{"formula": "hexagonal vanadium mononitride", "sg": "No. 187", "case": "tin diffusion via vacancies, on N's site, paired with a vacancy of N, rich limits set by the pure elements or spontaneous vacancies, ignoring other compounds", "xc": "PBEsol on r2SCAN geometries", "remark": "the same calculation in r2SCAN missed its lab check; a structure wasn't relaxed in its final electronic state; an upper bound; diffusion in real samples may be far faster", "activation energy for diffusion including vacancy formation in the vanadium-rich limit [eV]": 4.07, "activation energy for diffusion including vacancy formation in the nitrogen-rich limit [eV]": 6.83}